Simulation summary

crystal  symmetry  system  method  remark  result
Li2ThTl2S4  C2/m  neutral S-on-Tl antisite, 36-atom cell  r2SCAN meta-GGA  -  net spin magnetisation per cell 1 μ_B; maximum site-projected spin moment 0.204 μ_B
Nb2Rh9Zn  P4/mmm  neutral Zn antisite on the Nb site, 48-atom cell, μi = μi(pure element)  HSE06 hybrid DFT  doubtful: it includes the strain energy of another functional's geometry  defect formation energy 2.18 eV